DFT results

| Formula | Space group | System | Theory | Remark | Result |
|---|---|---|---|---|---|
| ordered In₀.₂₅Ga₀.₂₅Al₀.₅Sb₀.₇₅As₀.₂₅ | Cm | - | DFT (LDA) | - | volume per atom 28.3 A^3/atom |
| tricalcium aluminate | I4/mmm, #139 | under 6 GPa | hybrid DFT (HSE06) | - | calculated direct gap E$_g$,dir 4.421 eV |
| rock-salt SrO | Fm-3m | +0.75% uniaxial strain along [001] | DFT (LDA) | - | strain energy 0.539 meV per atom; uniaxial stress σ (positive in tension) 1.376 GPa |
| LuAgSSe | R$\bar{3}$m, #166 | - | r²SCAN+D4 | - | volume per atom 22.2 A^3/atom |
| ordered Ba$_{0.5}$Sr$_{0.5}$O$_2$ | Cmmm, #65 | ε$_{biax}$ = +0.5% in the (100) plane | RS-DDH | - | calculated band gap E$_g$ 5.49 eV |
| AgCu$_3$Al$_2$ | Cmmm, #65 | - | SevenNet-0 (machine-learned potential) | without LO-TO splitting | maximum zone-center phonon frequency (no LO-TO splitting) 312 1/cm |
| TaTi$_3$C$_2$N$_2$ | P4/mmm, #123 | - | DFT (r2SCAN) | - | volume per atom 10.1 A^3/atom |
| YZr$_2$Ni | P4mm, #99 | - | MS-PBEl | - | formation enthalpy -0.15 eV atom⁻¹ |
| PbSi4C | Imm2 | -3.6% uniaxial strain along [010], other dimensions held | hybrid DFT (HSE06) | - | wavenumber of the lowest-lying optical phonon at the Brillouin zone centre (negative if imaginary) 61.14 1/cm |
| γ-magnesium orthogermanate | - | ε = +3.6% along [001], all other strain components zero | r²SCAN-L | - | strain energy 10.01 meV per atom; uniaxial stress σ (positive in tension) 9.218 GPa |
| Ba | Im-3m | +1.5% biaxial strain in the (001) plane | hybrid DFT (HSE06) | - | electronic density of states near the Fermi level (within about 0.2 eV) 1.114 states/eV per atom; ⟨v$_F$⟩ 4.055 10⁵ m/s; strain energy 1.010 meV per atom; average in-plane stress (σ$_{xx}$ + σ$_{yy}$)/2 (tensile > 0) 0.153 GPa |
| TiMo$_3$C$_2$N$_2$ | I4/mmm, #139 | - | DFT (r2SCAN) | - | calculated band gap E$_g$ 0.00 eV |